Calculated properties

HSEsol gives a (010) slab of Sr₃Au₂Ga₄ [No. 12] (film thickness 6.7 Å) an electronic DOS in a window of about ±0.2 eV centered on the Fermi energy of 0.465 states/eV per atom.